Calculated properties

r²SCAN predicts that a Ga atom (bonded to 4 O; 3.65 Å from the defect) at an O vacancy (charge 0; the missing O was bonded to 2 Ga and 2 Zn; nearest metals Ga at 1.5 Å, Zn at 1.8 Å, Zn at 1.9 Å, Ga at 2.4 Å and Zn at 3.5 Å) in amorphous InGaZnO4 generated with a cooling rate of 3 K/ps (remark: such values missed their lab check; a learned potential made the glass) has a C_Q(⁷¹Ga) of 4.2 MHz and a ηQ of 0.55.

r2SCAN with semicore states gives a Ga atom (bonded to 4 O at 1.82 to 1.92 Å) in a-InGaZnO (In:Ga:Zn = 2:2:1) (quenched, defect-free, sample ID 5) (remark: such values missed their lab check; a learned potential made the glass) a C_Q(⁷¹Ga) of -21.6 MHz.

r²SCAN gives a Ga atom (bonded to 4 O; to 5 O without the defect; 2.51 Å from the defect) at an O vacancy (charge 0; the missing O was bonded to 3 Ga; nearest metals Ga at 1.5 Å, Ga at 1.7 Å, Ga at 2.5 Å, In at 3.0 Å and Ga at 3.3 Å) in amorphous indium-gallium oxide (1:1 In:Ga) (remark: such values missed their lab check; a learned potential made the glass) a C_Q(⁷¹Ga) of 27.3 MHz and a ηQ of 0.53.

LAK on r2SCAN geometries gives a Ga atom (bonded to 4 O at 1.84 to 1.89 Å) (the lower in coupling of 2 such) in amorphous gallium-zinc oxide (1:1 Ga:Zn) (quenched, defect-free, sample ID 2) (remark: such values missed their lab check; a learned potential made the glass) a C_Q(⁷¹Ga) of -16.3 MHz.

LAK on r2SCAN geometries predicts that a Ga atom (bonded to 4 O at 1.81 to 1.91 Å) in amorphous gallium-zinc oxide (2:1 Ga:Zn) (quenched, defect-free, sample ID 1) (remark: such values missed their lab check; a learned potential made the glass) has a C_Q(⁷¹Ga) of -19.1 MHz.

LAK on r2SCAN geometries predicts that a Ga atom (bonded to 5 O; 2.22 Å from the defect) at an O vacancy (charge +2; the missing O was bonded to 2 In and 2 Ga; nearest metals Ga at 2.2 Å, In at 2.3 Å, In at 2.5 Å, Ga at 2.8 Å and Zn at 3.3 Å) in a-InGaZnO (In:Ga:Zn = 4:1:1) (remark: such values missed their lab check; a learned potential made the glass; includes a lasting rearrangement of the glass) has a C_Q(⁷¹Ga) of 19.7 MHz.

r²SCAN gives a Ga atom (bonded to 4 O; to 5 O without the defect; 3.36 Å from the defect) at interstitial H (charge +1; as a hydroxyl; nearest metals Zn at 2.4 Å, Ga at 2.5 Å, Zn at 2.6 Å, Zn at 2.8 Å and Zn at 2.9 Å) in amorphous In-Ga-Zn oxide (In:Ga:Zn = 1:3:6) (remark: such values missed their lab check; a learned potential made the glass; the sign means little, as η is near 1) a C_Q(⁷¹Ga) of 11.4 MHz and a ηQ of 0.95.

r²SCAN gives a Ga atom (bonded to 4 O; to 5 O without the defect; 2.71 Å from the defect) at an O vacancy (charge +2; the missing O was bonded to 3 Ga; nearest metals Ga at 2.3 Å, Ga at 2.4 Å, Ga at 2.7 Å, Ga at 3.0 Å and Ga at 3.3 Å) in amorphous Ga2O3 (remark: such values missed their lab check; a learned potential made the glass; the sign means little, as η is near 1) a C_Q(⁷¹Ga) of 38.2 MHz and a ηQ of 0.90.

r2SCAN with semicore states gives a Ga atom (bonded to 4 O at 1.78 to 1.90 Å) in amorphous Ga-Zn oxide (Ga:Zn = 5:1) (defect-free, quenched sample 1) (remark: such values missed their lab check; a learned potential made the glass; the sign means little, as η is near 1) a C_Q(⁷¹Ga) of -17.6 MHz.

r²SCAN gives a Ga atom (bonded to 5 O; 3.53 Å from the defect) at an O vacancy holding one H (charge -1; as H on metal; the missing O was bonded to 1 In and 2 Ga; nearest metals Ga at 1.6 Å, Ga at 2.2 Å, In at 2.5 Å, Ga at 2.7 Å and Ga at 3.5 Å) in amorphous In-Ga-Zn oxide (In:Ga:Zn = 2:3:1) (remark: such values missed their lab check; a learned potential made the glass; it may ionize in a larger cell; metals trap two of the electrons, and in HSE06 such forms are almost never as stable as charge +1; the sign means little, as η is near 1) a C_Q(⁷¹Ga) of 8.6 MHz and a ηQ of 0.95.

HSE06 on r2SCAN geometries predicts that a Ga atom (bonded to 4 O; 2.31 Å from the defect) at interstitial H (charge +1; as a hydroxyl; nearest metals Ga at 2.3 Å, Ga at 2.5 Å, In at 2.7 Å, In at 3.1 Å and In at 3.3 Å) in amorphous In-Ga oxide (In:Ga = 2:1) (remark: such values missed their lab check; a learned potential made the glass; includes a lasting rearrangement of the glass) has a C_Q(⁷¹Ga) of -20.1 MHz.

r2SCAN with semicore states predicts that a Ga atom (bonded to 5 O at 1.81 to 2.16 Å) in a-InGaZnO (In:Ga:Zn = 2:1:1) (quenched, defect-free, sample ID 7) (remark: such values missed their lab check; a learned potential made the glass) has a C_Q(⁷¹Ga) of 19.5 MHz.

r²SCAN predicts that a Ga atom (neighbours O at 1.77, 1.83, 1.86 and 2.06 Å; nearest metal Ga at 2.74 Å; 3.21 Å from the defect) at an O vacancy (charge +2; the missing O was bonded to 2 Ga and 1 Zn; nearest metals Zn at 1.9 Å, Ga at 2.2 Å, Zn at 2.5 Å, Zn at 2.6 Å and Ga at 2.9 Å) in a-InGaZnO (In:Ga:Zn = 1:1:2) (remark: such values missed their lab check; a learned potential made the glass; includes a lasting rearrangement of the glass) has a C_Q(⁷¹Ga) of 36.7 MHz and a ηQ of 0.73.

r²SCAN gives a Ga atom (bonded to 4 O; to 5 O without the defect; 2.58 Å from the defect) at an O vacancy (charge +2; the missing O was bonded to 3 Ga; nearest metals Ga at 2.1 Å, Ga at 2.6 Å, Ga at 2.7 Å, Ga at 3.1 Å and Ga at 3.4 Å) in amorphous indium-gallium oxide (1:5 In:Ga) (remark: such values missed their lab check; a learned potential made the glass; includes a lasting rearrangement of the glass) a C_Q(⁷¹Ga) of 16.7 MHz and a ηQ of 0.88.

LAK on r2SCAN geometries predicts that a Ga atom (bonded to 6 O at 1.92 to 2.27 Å) in a-InGaZnO (In:Ga:Zn = 10:1:1) (quenched, defect-free, sample ID 3) (remark: such values missed their lab check; a learned potential made the glass) has a C_Q(⁷¹Ga) of 19.0 MHz.

r²SCAN predicts that a Ga atom (bonded to 4 O at 1.82 to 1.92 Å) in a-InGaZnO (In:Ga:Zn = 1:3:2) (quenched, defect-free, sample ID 2) (remark: such values missed their lab check; a learned potential made the glass) has a C_Q(⁷¹Ga) of -10.5 MHz and a ηQ of 0.62.

LAK on r2SCAN geometries predicts that a Ga atom (bonded to 4 O; 3.61 Å from the defect) at an O vacancy (charge 0; the missing O was bonded to 1 In, 1 Ga and 2 Zn; nearest metals Zn at 1.6 Å, Ga at 1.8 Å, Zn at 1.8 Å, In at 2.9 Å and Zn at 3.4 Å) in amorphous In-Ga-Zn oxide (In:Ga:Zn = 2:1:2) (remark: such values missed their lab check; a learned potential made the glass) has a C_Q(⁷¹Ga) of -20.5 MHz.

HSE06 on r2SCAN geometries predicts that a Ga atom (bonded to 4 O; 3.27 Å from the defect) at interstitial H (charge +1; as a hydroxyl; nearest metals Zn at 2.3 Å, Ga at 2.5 Å, In at 2.7 Å, Zn at 2.8 Å and Ga at 3.0 Å) in a-InGaZnO (In:Ga:Zn = 1:2:1) (remark: such values missed their lab check; a learned potential made the glass; includes a lasting rearrangement of the glass) has a C_Q(⁷¹Ga) of 16.9 MHz.

r²SCAN predicts that a Ga atom (bonded to 5 O; to 4 O without the defect; 2.88 Å from the defect) at interstitial H (charge -1; as H on metal; nearest metals Ga at 1.6 Å, Ga at 2.9 Å, Ga at 3.1 Å, In at 3.2 Å and In at 3.2 Å) in amorphous In-Ga-Zn oxide (In:Ga:Zn = 1:4:1) (remark: such values missed their lab check; a learned potential made the glass; usually not the lowest form at this charge; includes a lasting rearrangement of the glass) has a C_Q(⁷¹Ga) of -20.4 MHz and a ηQ of 0.88.

LAK on r2SCAN geometries predicts that a Ga atom (bonded to 5 O; 2.70 Å from the defect) at interstitial H (charge -1; as a hydroxyl; nearest metals Ga at 2.3 Å, Ga at 2.6 Å, Ga at 2.7 Å, In at 2.8 Å and Ga at 3.1 Å) in amorphous indium-gallium oxide (1:2 In:Ga) (remark: such values missed their lab check; a learned potential made the glass; metals trap two of the electrons, and in HSE06 such forms are almost never as stable as charge +1; includes a lasting rearrangement of the glass) has a C_Q(⁷¹Ga) of -16.5 MHz.